Computed values

rev-vdW-DF2//r2SCAN+rVV10 predicts that the etch step *Ga + *NH + HF(g) + H2O(g) → *Ga-F + *NH-H + H2O(g) (HF splitting its H-F bond over Ga and NH, with H2O as the proton's relay) on (10-10)-oriented GaN with one Ga–OH bond per surface Ga and one N–H bond per surface N (0.99 nm² cell) (remark: not checked against measurements) has a co-adsorption energy of the two reactant molecules (negative if bound) of -1.22 eV.
rev-vdW-DF2//r2SCAN+rVV10 predicts that the etch step (*CH2)(*O)2SiF + HF(g) + NH3(g) → (*O)2SiF2 + *CH3 + NH3(g) (HF breaking the Si-C back bond, with NH3 as the proton's relay; CH2 in place of one of the site's O neighbours) on α-cristobalite SiO2(101) with 4.9 single silanols per nm² (1.63 nm² cell) (remark: not checked against measurements) has a co-adsorption energy of both molecules before reaction (negative if bound) of -1.51 eV, an energy of reaction between the separated reactants and the separated products of -0.36 eV, a reaction energy before product desorption, relative to the separated reactants of -0.92 eV and a desorption energy of the gaseous reaction product of 0.56 eV.